* amorphous Si₀.₆₁Ca₀.₂₂B₀.₁₇O₀.₅₅N₀.₇₆: r²SCAN+rVV10 (remark: a learned potential made the glass) mean bond length 1.927 Å, formation energy -1.907 eV/atom
* amorphous Si₀.₆₂Sr₀.₂₅B₀.₁₃O₀.₈₆N₀.₅₅: r²SCAN+rVV10 (remark: a learned potential made the glass) mean bond length 2.045 Å, formation energy -2.259 eV/atom
* amorphous Si₀.₆₅Sr₀.₂B₀.₁₅O₀.₇₄N₀.₆₆: r²SCAN+rVV10 (remark: a learned potential made the glass) mean bond length 1.978 Å, formation energy -2.069 eV/atom
* amorphous SiO₂–MgO–Al₂O₃–B₂O₃ (62.6 mol% SiO₂, 25.7 mol% MgO, 7.3 mol% Al₂O₃, 4.5 mol% B₂O₃): r²SCAN+rVV10 (remark: a learned potential made the glass) mean bond length 1.740 Å, formation energy -2.965 eV/atom
* a-B0.4Si0.33Ba0.27OxNy (N/(N+O) = 0.06): r²SCAN+rVV10 (remark: a learned potential made the glass) mean bond length 2.120 Å, formation energy -2.810 eV/atom
* amorphous Si53Ca23B16Y8 oxynitride with 39% N: r²SCAN+rVV10 (remark: a learned potential made the glass) mean bond length 1.965 Å, formation energy -2.325 eV/atom
* amorphous Si59B25Ba16 oxynitride with 55% N: r²SCAN+rVV10 (remark: a learned potential made the glass) mean bond length 1.997 Å, formation energy -1.857 eV/atom
* amorphous B₀.₃₇Si₀.₃₄Ba₀.₂₉O₁.₂₃N₀.₂: r²SCAN+rVV10 (remark: a learned potential made the glass) mean bond length 2.173 Å, formation energy -2.674 eV/atom
* amorphous Si₀.₆₆Sr₀.₂₆B₀.₀₈O₀.₇₃N₀.₆₅: r²SCAN+rVV10 (remark: a learned potential made the glass) mean bond length 2.051 Å, formation energy -2.148 eV/atom
* amorphous Si₀.₆₃Ca₀.₂₅B₀.₁₂O₀.₅₄N₀.₇₇: r²SCAN+rVV10 (remark: a learned potential made the glass) mean bond length 1.945 Å, formation energy -1.908 eV/atom